First-principles data

NaNbWO6 (P-421m) by DD-RSH-CAM → theoretical min. direct gap 4.959 eV